DFT results

r²SCAN+rVV10 predicts that the reaction O(surface) + 2 HF(g) → 2 F(surface) + H2O(g) on F-containing a-Al2O3 after O → 2 F exchange at 1.8 O/nm² (rearranged structure) (1.11 nm² cell) (remark: not checked against measurements; a rebuilt layer, which a real surface needn't reach; one patch of a glass that a learned potential made) has a mean reaction energy (from zero up to this coverage) of -1.64 eV and a mean reaction energy (from 0.9 per nm² up to this coverage) of -1.71 eV.
LC-ωPBE-D3(BJ)/SMD//B3LYP-D4 predicts that the aqueous cleavage of the Ge-H bond of Ge(SiH3)(OH)2-H (a cluster model of SiGe) by water (3 further explicit waters, in pure water, associative path) (remark: this method missed its lab check; the change with temperature is unreliable; ωB97M-V's barriers for Ge and SiGe are far above those from measured etch rates) has a log10 of the Eyring rate per bond in s⁻¹ (80 °C, in pure water) of -10.0 and a log10 of the Eyring rate per bond in s⁻¹ (160 °C, in pure water) of -7.3.
ωB97M-V//ωB97X-D3(BJ) gives gaseous 4-FC6H4NH2 (name: 4-fluoroaniline) a vertical ionization energy of 7.97 eV and an adiabatic ionization energy of 7.57 eV.
DFT-r2SCAN gives an O atom (bonded to 3 In; 3.06 Å from the defect) at interstitial H (charge -1; as a hydroxyl; nearest metals In at 2.6 Å, In at 2.6 Å, In at 3.2 Å, Ga at 3.2 Å and In at 3.3 Å) in amorphous In-Ga mixed oxide with a molar In-to-Ga ratio of 3:1 (remark: not checked against measurements; a learned potential made the glass; it may ionize in a larger cell; metals trap two of the electrons, and in HSE06 such forms are almost never as stable as charge +1; without the cell's charged background, about 0.2 eV higher per unit of positive charge; with the core hole its sign may differ) an initial-state O 1s binding-energy shift (relative to its element's mean in the defect-free film) of -0.49 eV and an initial-state O 1s binding-energy shift (relative to the same atom without the defect) of -0.07 eV.
PBEsol ΔSCF on r²SCAN+rVV10 geometries predicts that a C atom (in C10H24N3W; bonded to 3 H and N; one of 2 alike) of the adsorbed product of the step O-H* + W(NtBu)2(NMe2)2 → O-W(NtBu)2(NMe2)* + HNMe2 on α-cristobalite SiO2(101) with 4.9 Q³ silanols/nm² (coverage 0.61 per nm²) (remark: its lab check passed, but had no case like this; the product may have lower forms) has a core-level C 1s binding energy (from the vacuum level of the adsorbate-free surface, calibrated to one measured line) of 291.18 eV.
r²SCAN+rVV10 gives the Ge_In defect in In3AlAs4 (P-43m, no. 215) (an ordered alloy) a Bader charge of the Ge atom (defect charge +1) of 0.56 e.
DFT-HSE06 predicts that the Cd_Al defect in wurtzite AlN (net spin 2 μB at charge +1 and 1 μB at charge 0) (remark: such values missed their lab check) has an emission width at 0 K (electron capture at charge +1) of 0.43 eV.
transition-state theory on rev-vdW-DF2//r²SCAN+rVV10 predicts that the reaction [CH2O]* + Mo(NtBu)2(NMe2)2 → NMe2* + [CH2O]Mo(NtBu)2(NMe2)* (Mo(NtBu)2(NMe2)2 = bis(tert-butylimido)bis(dimethylamido)molybdenum) at a full inhibitor layer of trimethoxy(propyl)silane (bound by Si(nPr)(OMe)3 → SiC5H13O2* + CH2O* + ½ H2; 2.0 per nm²), less one molecule per cell, on pristine W(110) (1.48 nm² cell, gas at 10 Pa) (remark: not checked against measurements; an unconfirmed saddle; the product can fall back, so it assumes a further step that takes 1 s; the reference layer relaxed to a lower form; with estimated vibrations) has a log10 of the net rate per site in s⁻¹, ignoring competing reactions (150 °C) of -2.7, a log10 of the net rate per site in s⁻¹, ignoring competing reactions (250 °C) of -5.6 and a log10 of the net rate per site in s⁻¹, ignoring competing reactions (350 °C) of -7.8.
r²SCAN+rVV10 gives a gain peak (mostly the O-H stretch of OH bonded to Ge; the higher in wavenumber of 2 such) in the infrared difference spectrum (after less before, reacting groups only, field normal to the surface, 20 cm-1 line width) of the step O-H* + HfCl4 → O-HfCl3* + HCl on Ge(100)-(2×1):H,OH (one of each per dimer, OH at the same end of every dimer in a row) (1.3 nm² cell) (remark: not checked against measurements; this method's intensities are noisy on Si and Ge, and weak ones by twofold or more; the product may have lower forms) an infrared intensity gained (per cell, as that of one line of the same height) of 3.9 km/mol.
ωB97X-D3(BJ) predicts that the gas-phase reaction between Ga(CH3)3 and atomic H yielding Ga(CH2)(CH3)2 and H2 by abstraction has a reaction entropy at 298 K and 1 bar of 23.1 J/(mol K) and a zero-point contribution to the reaction enthalpy of -6.6 kJ/mol.
DFT-r2SCAN gives polar o-ZrO2 with 3.12% of the cations replaced by Mg and 1.56% of the O sites left vacant as compensation (clamped to the polar phase's (111) plane at -3% biaxial strain, in its own lowest orientation, one quasi-random Zr31MgO63 cell) (remark: not checked against measurements) a shortest edge of the pseudocubic cell of 5.039 Å, a middle edge of the pseudocubic cell of 5.053 Å and a longest edge of the pseudocubic cell of 5.211 Å.
PW6B95-D3(BJ)//ωB97X-D3(BJ) gives the reactant complex of the gas-phase reaction Al(CH3CH(CH3)O)(CH3)2 + Si(OH)(CH3)(OSiH3)2 → Al(OSi(CH3)(OSiH3)2)(CH3)2 + CH3CH(CH3)OH (singlet; second reactant: a molecular model of a silanol beside a methyl; surface modeled: a low-k organosilicate) (remark: not checked against measurements) an enthalpy at 298 K relative to the separated reactants of -100.8 kJ/mol.